Simulation summary

With HSE06, we obtain for As replacing O in ZnInGaO4 (zinc indium gallium oxide) (R3m, #160) (neutral defect on the Ga1Zn3-coordinated oxygen site of the ordered structure, 1 unpaired spin) a d_As–Zn (2 nearest Zn) of 2.30 Å, a longitudinal force constant Φ_L(As–Zn) for the 2 Zn atoms nearest to As of 7.7 eV/Å², a nearest-neighbor As–Ga distance of 2.32 Å, a bond-stretching force constant k between As and its nearest Ga neighbor of 10.6 eV/Å², an As–Zn distance (3rd nearest Zn atom) of 2.39 Å and a k_stretch(As–Zn) for the 3rd nearest Zn of 4.7 eV/Å².